When TiTa3S8 (No. 164) is calculated with r2SCAN, for the best-conducting or the mean polarisation, the energy of the lowest plasmon for the best-conducting or the mean polarisation is 21.32 eV.
We ran r2SCAN, for the best-conducting or the mean polarisation on Ca2AuSiI (No. 160) (wavelength: 633, thickness: 10) and found that its energy of the lowest plasmon for the best-conducting or the mean polarisation is 13.87 eV.
When CaIn2Sn (No. 123) (wavelength: 499, thickness: 10) is calculated with r2SCAN, for the best-conducting or the mean polarisation, the energy of the lowest plasmon for the best-conducting or the mean polarisation is 12.22 eV.
When Pd3ZnIn2 (P-3m1) is calculated with r2SCAN, for the best-conducting or the mean polarisation (remark: above a zero of ε1 at 2.44 eV that is too damped to count), the energy of the lowest plasmon for the best-conducting or the mean polarisation is 12.08 eV.
When ZrMoP2 (No. 44) is calculated with r2SCAN, for the best-conducting or the mean polarisation, the energy of the lowest plasmon for the best-conducting or the mean polarisation is 20.50 eV.
When YAu2Zn (No. 225) is calculated with r2SCAN, for the best-conducting or the mean polarisation, the energy of the lowest plasmon for the best-conducting or the mean polarisation is 12.19 eV.
We ran r2SCAN+rVV10, for the best-conducting or the mean polarisation on PbSnTe4 (No. 164) (remark: above a zero of ε1 at 0.41 eV that is too damped to count) and found that its energy of the lowest plasmon for the best-conducting or the mean polarisation is 15.82 eV.
We ran r2SCAN, for the best-conducting or the mean polarisation on MgAgAl (Amm2) and found that its energy of the lowest plasmon for the best-conducting or the mean polarisation is 11.73 eV.
We ran PBEsol, for the best-conducting or the mean polarisation on ZrMoTc2 (No. 225) (wavelength: 633, thickness: 10) and found that its energy of the lowest plasmon for the best-conducting or the mean polarisation is 10.68 eV.
When Li2BC (R3m) (wavelength: 633, thickness: 10) is calculated with PBE, for the best-conducting or the mean polarisation, the energy of the lowest plasmon for the best-conducting or the mean polarisation is 2.42 eV and the photon energy at which transitions between bands give an ε2 of 1 for the best-conducting or the mean polarisation is 2.76 eV.
We ran PBEsol, for the best-conducting or the mean polarisation on CaDyS2 (No. 227) (wavelength: 555, thickness: 200) and found that its energy of the lowest plasmon for the best-conducting or the mean polarisation is 2.07 eV.
We ran r2SCAN, for the best-conducting or the mean polarisation on LiMg2Ga2 (P4/mbm) and found that its energy of the lowest plasmon for the best-conducting or the mean polarisation is 12.39 eV.